First-principles data

## Ni2TiSn in Fm-3m, r2SCAN structure
r²SCAN with spin–orbit coupling + Boltzmann transport with a constant mean free path results
remark: the same calculation in r2SCAN missed its lab check; the lattice has imaginary phonons at 295 K in one or more functionals
ordinary weak-field Hall coefficient at 295 K (negative if electron-like): 3.01 ×10⁻¹⁰ m³/C